Calculated properties

- ordered CdInAl0.5Ga0.5O4 (C2/m): DFT (PBE) mixing energy relative to CdInGaO4 and CdInAlO4 in the Imma structure 1.469 meV/atom